Simulation summary

r2SCAN run on Sc3RuRh2Si3 in Amm2 finished: nearest neighbours (Rh–Si) = 2.45 Å, nearest neighbours (Ru–Si) = 2.45 Å, nearest neighbours (Sc–Si) = 2.71 Å
r2SCAN run on Al₃Rh₄Cr in Pmmm finished: nearest neighbours (Rh–Al) = 2.55 Å, nearest neighbours (Cr–Rh) = 2.59 Å